DFT results

Q: What does LDA give for trigonal Al2 Ga1 N6 Sc3 [P3m1] (remark: doubtful: it includes the strain energy of another functional's geometry)?
A: The formation energy is -1.6 eV/atom.

Task: estimate the r2SCAN result for trigonal Hf1 N6 V1 Zr4 [P3m1] (remark: not the ground state; doubtful).
Answer: formation energy -1.8 eV/atom

Q: What does PBEsol+D3(BJ) give for cubic K1 Na2 Sb1 [Fm3̄m]?
A: The formation energy is -0.6 eV/atom.

Task: estimate the PBEsol result for trigonal Cd1 Mg7 O8 [P3m1].
Answer: formation energy -2.4 eV/atom

Q: What does vdW-DF3-opt1 give for orthorhombic As4 Sb1 Sc5 [Immm]?
A: The formation energy is -1.3 eV/atom.

Task: estimate the PET-OMat-S (machine-learned potential) result for tetragonal Al2 Pt5 Y1 [I4/mmm].
Answer: formation energy -1.1 eV/atom

Task: estimate the r2SCAN result for rhombohedral As4 In4 S1 Zn1 [R3m].
Answer: formation energy -0.5 eV/atom

Q: What does AM05 give for monoclinic Nb2 S6 Sr1 [C2/m] (remark: doubtful: it includes the strain energy of another functional's geometry)?
A: The formation energy is -1.1 eV/atom.

Q: What does PBEsol+D3 give for rhombohedral Cl6 Cs1 In2 K1 [R3]?
A: The formation energy is -1.8 eV/atom.

Task: estimate the vdW-DF-cx result for trigonal As4 Ga3 In3 Sb2 [P3m1].
Answer: formation energy -0.2 eV/atom

Task: estimate the r2SCAN+rVV10 result for monoclinic Cd3 Ga1 In2 Sr2 Zn2 [C2].
Answer: formation energy -0.3 eV/atom

Q: What does vdW-DF-cx give for Rh2GeSb [Pmc21] (remark: doubtful: it includes the strain energy of another functional's geometry)?
A: The formation energy is -0.4 eV/atom.

Q: What does PBEsol give for monoclinic Al1 In1 S1 Si1 [Cc]?
A: The formation energy is -0.3 eV/atom.

Task: estimate the rMS-RPBEl result for LaRuC2 [Cmcm] (remark: doubtful: it includes the strain energy of another functional's geometry).
Answer: formation energy -0.2 eV/atom

Task: estimate the PBEsol result for tetragonal Ge4 Ti1 V4 Zr3 [I4mm].
Answer: formation energy -0.7 eV/atom

Q: What does rev-vdW-DF2 give for orthorhombic Al1 As1 In3 Sb3 [Pmm2] (remark: doubtful: it includes the strain energy of another functional's geometry)?
A: The formation energy is -0.1 eV/atom.

Q: What does r2SCAN+D3(BJ) give for rhombohedral O2 Pt3 S4 [R3]?
A: The formation energy is -0.5 eV/atom.

Task: estimate the MACE-MPA-0 (machine-learned potential) result for ScAuSi [F-43m].
Answer: formation energy -0.6 eV/atom

Task: estimate the r2SCAN+SOC result for Sr2La4Pd3Pt3 [I4/mmm] (remark: doubtful: it includes the strain energy of another functional's geometry).
Answer: formation energy -0.9 eV/atom

Q: What does rSCAN give for tetragonal Au1 In1 Sn2 [P4/mmm] (remark: doubtful: it includes the strain energy of another functional's geometry)?
A: The formation energy is 0.1 eV/atom.

Task: estimate the PBEsol result for monoclinic Ba1 Ca2 Sr2 Te5 [C2/m].
Answer: formation energy -1.7 eV/atom

Task: estimate the r2SCAN result for orthorhombic As2 Ba1 Cd1 Sr1 [Cmc2₁].
Answer: formation energy -1.2 eV/atom

Q: What does LDA give for monoclinic Au2 Br3 Cs6 I1 [C2] (remark: doubtful: it includes the strain energy of another functional's geometry)?
A: The formation energy is -1.4 eV/atom.

Q: What does HSE06 give for V4CN [C2/m] (remark: doubtful: it includes the strain energy of another functional's geometry)?
A: The formation energy is -0.8 eV/atom.

Q: What does r2SCAN give for rhombohedral Mg1 Pb1 S1 Se1 [R3m]?
A: The formation energy is -1.1 eV/atom.

Q: What does optB88-vdW give for MgBi2O6 [C2/m]?
A: The formation energy is -1.3 eV/atom.

Task: estimate the r2SCAN result for monoclinic As4 Ba2 Mg2 Sr1 [C2/m].
Answer: formation energy -1.2 eV/atom

Task: estimate the rVV10 result for trigonal I6 V1 Zr1 [P3̄1m] (remark: not the ground state).
Answer: formation energy -1.1 eV/atom

Task: estimate the r2SCAN result for Hf3Mn2In [Cmmm] (remark: doubtful: a missing or small moment may come from starting with too little spin, or none).
Answer: formation energy 0.0 eV/atom

Task: estimate the HSE06 result for Ni9Cu2Ag [C2/m] (remark: doubtful).
Answer: formation energy 0.0 eV/atom

Task: estimate the LDA result for WAlO4 [C2/m] (remark: doubtful: it includes the strain energy of another functional's geometry).
Answer: formation energy -2.9 eV/atom

Task: estimate the mBEEF result for trigonal Au2 Ca1 Pb2 Sc1 [P3̄m1].
Answer: formation energy -0.7 eV/atom